Computed values

clean Si-Co-Si trilayer-terminated CoSi2(111), O atom (in O3Ru; bonded to Ru, and to Si of the surface; O-Ru 2.01 Å, O-surface Si 1.62 Å) of reacted RuO4 (split into O3Ru (on Co and Si) and O (on Co and Si)), surface coverage 0.91 nm⁻²
functional: r2SCAN ΔSCF on r2SCAN+rVV10 geometries
remark: its lab check passed, but had no case like this; other products may be lower
core-level O 1s binding energy (from the Fermi level, calibrated to one measured line): 529.26 eV

a-HfO2 (6.7 OH/nm²), surface O atom (bonded to H and 2 Hf, and to Ta of the adsorbate; 2.4 Å below the adsorbate-free surface's top heavy atom) beside intact adsorbed TaF5, surface coverage 0.84 nm⁻²
functional: PBEsol ΔSCF on r2SCAN+rVV10 geometries
remark: its lab check passed, but had no case like this; one small patch, and a learned potential made the glass
core-level O 1s binding energy (from the vacuum level of the adsorbate-free surface, calibrated to one measured line): 536.91 eV
core-level O 1s binding-energy shift (relative to the substrate's own line): 2.40 eV

dimerized Si(100) (2×1) fully covered by OH/H pairs, one per dimer, with the OH groups in line along one side of the row, O atom (in a molecule with no bond to the surface; bonded to C and Si; accepting 2 H bonds from O) of intact adsorbed SiMe3(OMe), surface coverage 0.85 nm⁻²
functional: r2SCAN ΔSCF on r2SCAN+rVV10 geometries
remark: its lab check passed, but had no case like this; the surface is metastable, as it has a lower form
core-level O 1s binding energy (from the vacuum level of the adsorbate-free surface, calibrated to one measured line): 537.70 eV

dimerized Ge(100) (2×1) fully covered by OH/H pairs, one per dimer, with the OH groups in line along one side of the row, O atom (bonded to Mo; accepting an H bond from O; one of 2 alike) of intact adsorbed MoO2Cl2, surface coverage 0.78 nm⁻²
functional: r2SCAN ΔSCF on r2SCAN+rVV10 geometries
remark: its lab check passed, but had no case like this; less sure, as electrons probably drifted into a level that the hole pulls down
core-level O 1s binding energy (from the vacuum level of the adsorbate-free surface, calibrated to one measured line): 535.84 eV

α-cristobalite SiO2(101) with 4.9 Q³ silanols/nm², surface O atom (bonded to Si, and to Mn of the adsorbate; 0.4 Å below the adsorbate-free surface's top heavy atom) beside the adsorbed product of the step O-Mn(EtCp)* + HCOOH → O-Mn(O2CH)* + EtCpH (earlier: Mn(EtCp)2 binds at O-H and loses EtCp as EtCpH), surface coverage 0.61 nm⁻²
functional: r2SCAN ΔSCF on r2SCAN+rVV10 geometries
remark: its lab check passed, but had no case like this; the product may have lower forms
core-level O 1s binding energy (from the vacuum level of the adsorbate-free surface, calibrated to one measured line): 536.08 eV
core-level O 1s binding-energy shift (relative to the substrate's own line): -1.90 eV
initial-state part of the O 1s shift (relative to the substrate's own line): -1.47 eV
final-state (screening) part of the O 1s shift (relative to the substrate's own line): -0.43 eV

hydroxylated m-ZrO2(001) at a bridging OH coverage of 7.5 nm⁻², surface O atom (bonded to H and 2 Zr, and to Hf of the adsorbate; 0.2 Å above the adsorbate-free surface's top heavy atom) beside the adsorbed product of the step O-Hf(NEtMe)3* + H2O → O-Hf(NEtMe)2(OH)* + HNEtMe (earlier: Hf(NEtMe)4 binds at O-H and loses NEtMe as HNEtMe), surface coverage 0.93 nm⁻²
functional: PBEsol ΔSCF on r2SCAN+rVV10 geometries
remark: its lab check passed, but had no case like this; the product may have lower forms
core-level O 1s binding energy (from the vacuum level of the adsorbate-free surface, calibrated to one measured line): 537.08 eV
core-level O 1s binding-energy shift (relative to the substrate's own line): 1.95 eV

orthorhombic Hf0.5Zr0.5O2 capacitor with W(001) electrodes and 6.0 excess oxygen atoms per nm², O atom (bonded to 2 Zr at 2.13 to 2.23 Å and 2 Hf at 2.16 to 2.23 Å; 2.8 Å from the defect's centre; 4.1 Å into the orthorhombic Hf0.5Zr0.5O2 from the electrode's outer plane that the polarization points towards) at interstitial F (2.5 Å into the orthorhombic Hf0.5Zr0.5O2 from the electrode's outer plane that the polarization points towards) in a stack
functional: PBEsol ΔSCF on r2SCAN geometries
remark: atoms' shifts narrowly missed their lab check; one small model of the interface; the stack has a lower, rebuilt form; includes a wider rearrangement of the stack; the oxide's binding energies are probably too high
core-level O 1s binding energy (from the Fermi level, calibrated to one measured line): 531.05 eV

hydroxylated (0001) surface of α-Al2O3 with a bridging OH density of 15.3 nm⁻², surface O atom (bonded to 2 Al, and to Ga of the adsorbate; level with the adsorbate-free surface's top heavy atom; one of 2 alike) beside the adsorbed product of the step O-H* + O-GaMe2* → (O)2GaMe* + CH4 (earlier: GaMe3 binds at O-H and loses Me as CH4), surface coverage 0.73 nm⁻²
functional: HSE06 ΔSCF on r2SCAN+rVV10 geometries
remark: its lab check passed, but had no case like this; the product may have lower forms
core-level O 1s binding energy (from the vacuum level of the adsorbate-free surface, calibrated to one measured line): 533.95 eV
core-level O 1s binding-energy shift (relative to the substrate's own line): -0.21 eV

hydroxylated bixbyite Y2O3(111), with 3.1 bridging OH per nm², surface O atom (bonded to H and 2 Y; donating an H bond to O; 0.1 Å above the adsorbate-free surface's top heavy atom) beside reacted acetylacetone (enol) (split into C5H7O2 (on Y) and H (on O)), coverage 0.52 per nm²
functional: r2SCAN ΔSCF on r2SCAN+rVV10 geometries
remark: its lab check passed, but had no case like this; other products may be lower
core-level O 1s binding energy (from the vacuum level of the adsorbate-free surface, calibrated to one measured line): 534.44 eV
core-level O 1s binding-energy shift (relative to the substrate's own line): 1.55 eV
initial-state part of the O 1s shift (relative to the substrate's own line): 0.44 eV
final-state (screening) part of the O 1s shift (relative to the substrate's own line): 1.11 eV

OH-terminated anatase TiO2(001) (4.7 terminal OH nm⁻²), surface O atom (bonded to H and Ti, and to Mo of the adsorbate; 0.4 Å above the adsorbate-free surface's top heavy atom) beside the adsorbed product of the step O-H* + MoO2Cl2 → O-MoO2Cl* + HCl, surface coverage 0.78 nm⁻²
functional: HSE06 ΔSCF on r2SCAN+rVV10 geometries
remark: its lab check passed, but had no case like this; the real surface's full reconstruction is left out; the product may have lower forms
core-level O 1s binding energy (from the vacuum level of the adsorbate-free surface, calibrated to one measured line): 537.64 eV
core-level O 1s binding-energy shift (relative to the substrate's own line): 1.88 eV

amorphous HfO2 between TiN(001) electrodes, O atom (bonded to 3 Hf at 2.01 to 2.20 Å; 3.1 Å from the defect's centre; 4.3 Å into the amorphous HfO2 from the electrode's outer plane) at interstitial N (2.2 Å into the amorphous HfO2 from the electrode's outer plane) in a stack
functional: LAK ΔSCF on r2SCAN geometries
remark: atoms' shifts narrowly missed their lab check; one small model of the interface; the stack has a lower, rebuilt form; includes a wider rearrangement of the stack; the oxide's binding energies are probably too high
core-level O 1s binding energy (from the Fermi level, calibrated to one measured line): 530.46 eV

hydroxylated wurtzite ZnO(10-10) (OH_t 3.0 nm⁻², OH_br 3.0 nm⁻², H2O 3.0 nm⁻²), surface O atom (bonded to H and Zn, and to Zr of the adsorbate; donating an H bond to O; level with the adsorbate-free surface's top heavy atom) beside the adsorbed product of the step O-H* + Zr(NMe2)4 → O-Zr(NMe2)3* + HNMe2, surface coverage 0.75 nm⁻²
functional: HSE06 ΔSCF on r2SCAN+rVV10 geometries
remark: its lab check passed, but had no case like this; the product may have lower forms
core-level O 1s binding energy (from the vacuum level of the adsorbate-free surface, calibrated to one measured line): 535.49 eV
core-level O 1s binding-energy shift (relative to the substrate's own line): 0.54 eV

OH/H2O-terminated AlN(0001) (3:1, one adsorbate on each top Al atom), surface O atom (bonded to Al, and to Si of the adsorbate; 0.1 Å above the adsorbate-free surface's top heavy atom) beside intact adsorbed SiCl4, surface coverage 1.00 nm⁻²
functional: r2SCAN ΔSCF on r2SCAN+rVV10 geometries
remark: its lab check passed, but had no case like this; the slab has an unscreened polarization field; the surface is metastable, as it has a lower form; partly dissociated, with a bond stretched by over 18%; the slab's own field lowers the top's lines by roughly 0.55 eV against the substrate's; a bond of the surface opens
core-level O 1s binding energy (from the vacuum level of the adsorbate-free surface, calibrated to one measured line): 535.95 eV

(0001)-oriented hexagonal La2O3 with a hydroxylated surface carrying 10.0 OH sites per nm², surface O atom (bonded to H and 2 La, and to Zr of the adsorbate; level with the adsorbate-free surface's top heavy atom) beside the adsorbed product of the step O-H* + O-Zr(NEtMe)3* → (O)2Zr(NEtMe)2* + HNEtMe (earlier: Zr(NEtMe)4 binds at O-H and loses NEtMe as HNEtMe), surface coverage 0.83 nm⁻²
functional: r2SCAN ΔSCF on r2SCAN+rVV10 geometries
remark: its lab check passed, but had no case like this; one of several forms of this termination; the surface is metastable, as it has a lower form; the product may have lower forms; a little less sure, as it converged slowly
core-level O 1s binding energy (from the vacuum level of the adsorbate-free surface, calibrated to one measured line): 534.81 eV

monoclinic HfO2(010) between Pt(111) electrodes, O atom (bonded to 3 Hf at 1.98 to 2.17 Å; 3.7 Å from the defect's centre; 4.4 Å into the monoclinic HfO2(010) from the electrode's outer plane) at C on O's site (1.3 Å outside the electrode's outer plane) in a stack
functional: PBEsol ΔSCF on r2SCAN geometries
remark: atoms' shifts narrowly missed their lab check; one small model of the interface; atoms move off their sites; the oxide's binding energies are probably too high
core-level O 1s binding energy (from the Fermi level, calibrated to one measured line): 530.33 eV

OH-terminated β-Ga2O3(010) with 5.8 terminal and 5.8 bridging hydroxyls per nm², O atom (in C4H10AlO; bonded to C and Al, and to Ga of the surface; accepting an H bond from O) of the adsorbed product of the step O-H* + AlMe2(OiPr) → O-AlMe(OiPr)* + CH4, surface coverage 0.73 nm⁻²
functional: r2SCAN ΔSCF on r2SCAN+rVV10 geometries
remark: its lab check passed, but had no case like this; the product may have lower forms
core-level O 1s binding energy (from the vacuum level of the adsorbate-free surface, calibrated to one measured line): 536.57 eV
core-level O 1s binding-energy shift (relative to the substrate's own line): 0.83 eV
initial-state part of the O 1s shift (relative to the substrate's own line): 0.33 eV
final-state (screening) part of the O 1s shift (relative to the substrate's own line): 0.50 eV

monoclinic HfO2(010) sandwiched between Mo(110) electrodes with 5.6 additional O atoms/nm², O atom (bonded to 1 Ti at 1.92 Å, 1 Mo at 2.01 Å and 1 Hf at 2.05 Å; bonded to the added Ti; 1.9 Å into the monoclinic HfO2(010) from the electrode's outer plane) at Ti on Hf's site (3.2 Å into the monoclinic HfO2(010) from the electrode's outer plane) in a stack
functional: PBEsol ΔSCF on r2SCAN geometries
remark: atoms' shifts narrowly missed their lab check; one small model of the interface; the oxide's binding energies are probably too high
core-level O 1s binding energy (from the Fermi level, calibrated to one measured line): 530.26 eV

bare W(110), O atom (in OH; bonded to H, and to 2 W of the surface; donating an H bond to O) of reacted BuPO3H2 (split into C4H10O2P (on W) and OH (on W)), coverage 0.67 per nm²
functional: RPBE ΔSCF on r2SCAN+rVV10 geometries
remark: its lab check passed, but had no case like this; other products may be lower
core-level O 1s binding energy (from the Fermi level, calibrated to one measured line): 531.41 eV

orthorhombic Hf0.5Zr0.5O2 between TiN(111) electrodes with 5.6 more O per nm², O atom (bonded to 2 Hf at 2.05 to 2.30 Å and 2 Zr at 2.10 to 2.46 Å; 2.5 Å from the defect's centre; 4.1 Å into the orthorhombic Hf0.5Zr0.5O2 from the electrode's outer plane that the polarization points away from) at an O vacancy (4.0 Å into the orthorhombic Hf0.5Zr0.5O2 from the electrode's outer plane that the polarization points away from) in a stack
functional: PBEsol ΔSCF on r2SCAN geometries
remark: atoms' shifts narrowly missed their lab check; one small model of the interface; the oxide has a head-to-head domain wall; the oxide's binding energies are probably too high
core-level O 1s binding energy (from the Fermi level, calibrated to one measured line): 531.43 eV

clean (111) surface of platinum, O atom (in C4H10AlO; bonded to C and Al, and to Pt of the surface) of the adsorbed product of the step AlMe2(OiPr) → AlMe(OiPr)* + Me*, surface coverage 0.94 nm⁻²
functional: PBEsol ΔSCF on r2SCAN+rVV10 geometries
remark: its lab check passed, but had no case like this; the program warned about the relaxation's electronic state; the product may have lower forms
core-level O 1s binding energy (from the Fermi level, calibrated to one measured line): 530.69 eV